{"formula": "C18H13Cl2NO2", "sg": "P-1, No. 2", "xc": "r²SCAN+rVV10", "field gradient Vzz (N) [×10²¹ V/m²]": -9.00, "field gradient's asymmetry (N)": 0.09, "quadrupole coupling size (N) [MHz]": 4.45, "highest NQR line (N) [MHz]": 3.43}
{"formula": "YZrTaN3", "sg": "P21/m", "xc": "r2SCAN", "field gradient Vzz (Y) [×10²¹ V/m²]": -1.70, "field gradient's asymmetry (Y)": 0.19, "field gradient Vzz (Zr) [×10²¹ V/m²]": 5.65, "field gradient's asymmetry (Zr)": 0.21, "quadrupole coupling size (Zr) [MHz]": 24.1, "highest NQR line (Zr) [MHz]": 7.16}